## SmMoN3 in R3c
HSE results
calculated density: 7.70 g/cm^3
energy above the lowest-energy combination of other phases: 62 meV atom⁻¹

## Zr7Ni8AlAs8 in Pm
r²SCAN results
calculated density: 7.85 g/cm^3
energy above the lowest-energy combination of other phases: 109 meV atom⁻¹
crystal binding energy relative to isolated atoms: 5.16 eV per atom
electronic density of states at the Fermi level N(EF): 0.48 per eV per atom

## AuSb3I12Br8Cl24 in P-1
rev-vdW-DF2 results
calculated density: 3.80 g/cm^3
energy above the lowest-energy combination of other phases: 30 meV atom⁻¹

## Ba6La2Al4O15 in Cmc21
r²SCAN results
calculated density: 5.76 g/cm^3
crystal binding energy relative to isolated atoms: 6.11 eV per atom

## Cd2V2C in P-3m1
r²SCAN results
calculated density: 7.71 g/cm^3
energy above the lowest-energy combination of other phases: 43 meV atom⁻¹
crystal binding energy relative to isolated atoms: 4.10 eV per atom
electronic density of states at the Fermi level N(EF): 0.53 per eV per atom

## rhombohedral nickel(II) selenide
r²SCAN results
calculated density: 7.11 g/cm^3
energy above the lowest-energy combination of other phases: 16 meV atom⁻¹
crystal binding energy relative to isolated atoms: 3.91 eV per atom
electronic density of states at the Fermi level N(EF): 0.42 per eV per atom
experiment: density 7.114 g/cm³ (γ, millerite type, powder, X-ray); NiSe (phase not stated): cohesive energy 728 kJ/mol (heats of formation)

## TlLiNaKF6 in P2_1
r²SCAN results
calculated density: 4.46 g/cm^3
crystal binding energy relative to isolated atoms: 3.72 eV per atom

## Th2K2O5 in C2/m
r²SCAN results
calculated density: 5.51 g/cm^3
energy above the lowest-energy combination of other phases: 168 meV atom⁻¹
crystal binding energy relative to isolated atoms: 6.19 eV per atom

## La9C56 in C2/m
r2SCAN+rVV10 results
calculated density: 4.05 g/cm^3
energy above the lowest-energy combination of other phases: 27 meV atom⁻¹
crystal binding energy relative to isolated atoms: 7.36 eV per atom
electronic density of states at the Fermi level N(EF): 0.24 per eV per atom

## beta-Mn-type Re2Mo3C
GGA-PBEsol results
calculated density: 13.81 g/cm^3
energy above the lowest-energy combination of other phases: 75 meV atom⁻¹
electronic density of states at the Fermi level N(EF): 0.85 per eV per atom

## Cr4LiN5 in P-1
r²SCAN results
calculated density: 5.52 g/cm^3
energy above the lowest-energy combination of other phases: 53 meV atom⁻¹
crystal binding energy relative to isolated atoms: 4.70 eV per atom
electronic density of states at the Fermi level N(EF): 0.48 per eV per atom

## TaCu2AgTe4 in P-42m
r2SCAN+rVV10 results
calculated density: 6.94 g/cm^3
energy above the lowest-energy combination of other phases: -5 meV atom⁻¹
crystal binding energy relative to isolated atoms: 3.97 eV per atom

## B9C2N9 in Pm
r²SCAN results
calculated density: 2.21 g/cm^3
energy above the lowest-energy combination of other phases: 36 meV atom⁻¹
crystal binding energy relative to isolated atoms: 6.89 eV per atom

## CsSc2ThAsTe3 in P-3m1
r²SCAN results
calculated density: 6.08 g/cm^3
energy above the lowest-energy combination of other phases: 36 meV atom⁻¹
crystal binding energy relative to isolated atoms: 4.49 eV per atom
electronic density of states at the Fermi level N(EF): 0.35 per eV per atom

## ZrScMgN3 in P3_112
r²SCAN results
calculated density: 4.91 g/cm^3
energy above the lowest-energy combination of other phases: 2 meV atom⁻¹
crystal binding energy relative to isolated atoms: 6.10 eV per atom

## Zr26N27 in Fm-3m
DFT-LDA results
calculated density: 7.34 g/cm^3
energy above the lowest-energy combination of other phases: -2 meV atom⁻¹
electronic density of states at the Fermi level N(EF): 0.28 per eV per atom